Calculated properties

## TaRu2 (P-6m2)
PET-OMAD-S (machine-learned potential) results
heat of formation: 0.0 eV per atom